Formula	Symmetry	Functional	Result
Mg5CdS6	C2/m, No. 12	r2SCAN	rms displacement along one axis at 0 K (Mg) 0.060 Å; rms displacement along one axis at 0 K (Cd) 0.041 Å; rms displacement along one axis at 0 K (S) 0.051 Å
BaZnPF	P4/nmm, No. 129	r2SCAN	rms displacement along one axis at 0 K (Ba) 0.038 Å; rms displacement along one axis at 0 K (Zn) 0.048 Å; rms displacement along one axis at 0 K (P) 0.052 Å; rms displacement along one axis at 0 K (F) 0.064 Å
FeH2P2O7	C2/c	r2SCAN+U	rms displacement along one axis at 0 K (Fe) 0.044 Å; rms displacement along one axis at 0 K (H) 0.123 Å; rms displacement along one axis at 0 K (P) 0.042 Å; rms displacement along one axis at 0 K (O) 0.061 Å
ZnScRhO4	Imma, No. 74	r2SCAN	rms displacement along one axis at 0 K (Zn) 0.041 Å; rms displacement along one axis at 0 K (Sc) 0.042 Å; rms displacement along one axis at 0 K (Rh) 0.030 Å; rms displacement along one axis at 0 K (O) 0.051 Å